SiO$_2$/Si(111), Si atom (bonded to 3 O at 1.62 to 1.66 Å and 1 Si at 2.55 Å; 1.4 Å from the defect's centre; 5.1 Å into the amorphous SiO2 from the interface) at an O vacancy (charge 0; 3.8 Å into the amorphous SiO2 from the interface) in a stack by HSE06 ΔSCF (remark: atoms' shifts narrowly missed their lab check; one small model of the interface; the frozen core made Si's shifts 12% too large in test molecules) → Si 2p core-level shift relative to the same atom in the defect-free structure -0.70 eV